First-principles data

[r²SCAN+rVV10] rubidium aluminum oxide (Rb3Al11O18) (P-3m1): average volume per atom = 11.8 A^3/atom